Simulation summary

compound & case & method & remark & relative contribution of the named vibration to the band [%] \\
\hline
α-cristobalite SiO$_2$(101) slab bearing 4.9 single silanols (≡Si-OH) per square nanometer of surface & band of the Zn-O stretch of OH bonded to Zn (mixed with the Zn-O stretch of O bonded to Si and Zn; motion of the slab's own bonds; one mode per cell) at the reacting site before the step Zn-O-H* + Hf(NMe2)4 → Zn-O-Hf(NMe2)3* + HNMe2 (earlier: ZnMe2 binds at O-H and loses Me as CH4, then H2O replaces the grafted group's Me with OH, releasing CH4), cell area 1.6 nm² & r²SCAN+rVV10 & less sure, as it couples to atoms that were held & 52 \\